Calculated properties

According to r2SCAN, Zn$_2$SiO$_4$ (R$\bar{3}$) has a ρ$_{calc}$ of 4.26 g/cm3, an energy above the convex hull of competing phases of -33 meV per atom and an E$_{coh}$ of 4.97 eV per atom. Experiment gives it a density of 3.9 g/cm³ (willemite).

According to r2SCAN+rVV10, Tl$_4$In$_3$AlS$_8$ (P4/nbm) has a ρ$_{calc}$ of 6.04 g/cm3, an energy above the convex hull of competing phases of 35 meV per atom and an E$_{coh}$ of 3.62 eV per atom.

According to r2SCAN, LiTiTa$_2$N$_4$ (P$\bar{3}$m1) has a ρ$_{calc}$ of 9.64 g/cm3, an energy above the convex hull of competing phases of 145 meV per atom and a DOS(E$_F$) of 0.36 per eV per atom.

At the r2SCAN+rVV10 level, K$_6$OS$_2$ (P$\bar{6}$2m) shows a ρ$_{calc}$ of 2.26 g/cm3, an energy above the convex hull of competing phases of 51 meV per atom and an E$_{coh}$ of 2.82 eV per atom.

According to r2SCAN, Hf$_2$GaAl (I4$_1$md) has a ρ$_{calc}$ of 10.01 g/cm3, an E$_{coh}$ of 5.29 eV per atom and a DOS(E$_F$) of 0.431 per eV per atom.

According to r2SCAN, Na10TaGaP6 (Pc) has a ρ$_{calc}$ of 2.84 g/cm3, an energy above the convex hull of competing phases of -6 meV per atom and an E$_{coh}$ of 2.93 eV per atom.

According to r2SCAN+rVV10, Ca2BiAt (P63/mmc) has a ρ$_{calc}$ of 5.69 g/cm3 and an energy above the convex hull of competing phases of 19 meV per atom.

At the PBEsol level, Cd2BeSiO4 (I-42m) shows a ρ$_{calc}$ of 5.75 g/cm3, an energy above the convex hull of competing phases of 290 meV per atom and a DOS(E$_F$) of 0.17 per eV per atom.